formula  system  method  remark  result
amorphous oxide with a metal composition of In:Ga:Zn = 4:1:1  O atom (of a hydroxyl; neighbours In at 2.11 Å (which has 5 O), In at 2.15 Å (5 O); H at 0.990 Å; 0.99 Å from the defect) at interstitial H (charge +1; as a hydroxyl; nearest metals In at 2.6 Å, In at 2.6 Å, In at 2.7 Å, In at 3.2 Å and In at 3.5 Å), 1 eV line broadening, absolute energy scale set by the measured peak of ZnO  r2SCAN with half a core hole  not checked against measurements; a learned potential made the glass; the structure isn't a minimum in HSE06  peak cross-section of the O K-edge absorption (1st of 3 peaks) 0.70 Mb; peak cross-section of the O K-edge absorption (2nd of 3 peaks) 1.30 Mb; peak cross-section of the O K-edge absorption (3rd of 3 peaks) 0.52 Mb
amorphous oxide with a metal composition of In:Ga:Zn = 1:3:2  O atom (neighbours Ga at 1.91 Å (which has 5 O), Zn at 1.94 Å (4 O), Zn at 2.07 Å (4 O), Zn at 2.22 Å (4 O); 3.93 Å from the defect) at an O vacancy (charge 0; the missing O was bonded to 3 In and 1 Ga; nearest metals Ga at 1.7 Å, In at 2.2 Å, In at 2.5 Å, In at 2.6 Å and Zn at 3.1 Å), 1 eV line broadening, absolute energy scale set by the measured peak of ZnO  LAK with a full core hole on r2SCAN geometries  not checked against measurements; a learned potential made the glass  peak cross-section of the O K-edge absorption (1st of 2 peaks) 1.49 Mb; peak cross-section of the O K-edge absorption (2nd of 2 peaks) 0.45 Mb
low-density amorphous structure of InGaZnO₄ at 5.53 grams per cubic centimetre  O atom (neighbours Ga at 1.85 Å (which has 4 O), Zn at 1.87 Å (3 O), Ga at 2.13 Å (5 O), In at 2.28 Å (6 O)), no defects, quench #3, broadening = 1 eV, energy calibrated to expt. ZnO peak  LAK with a full core hole on r2SCAN geometries  not checked against measurements; a learned potential made the glass  peak cross-section of the O K-edge absorption (1st of 2 peaks) 1.13 Mb; peak cross-section of the O K-edge absorption (2nd of 2 peaks) 0.87 Mb
amorphous oxide with a metal composition of In:Ga:Zn = 1:3:6  O atom (neighbours Ga at 1.90 Å (which has 5 O), Zn at 1.91 Å (4 O), Zn at 2.01 Å (5 O), Zn at 2.22 Å (4 O)), no defects, quench #4, broadening = 1 eV, energy calibrated to expt. ZnO peak  LAK with a full core hole on r2SCAN geometries  not checked against measurements; a learned potential made the glass  peak cross-section of the O K-edge absorption (1st of 3 peaks) 1.10 Mb; peak cross-section of the O K-edge absorption (2nd of 3 peaks) 0.62 Mb; peak cross-section of the O K-edge absorption (3rd of 3 peaks) 0.69 Mb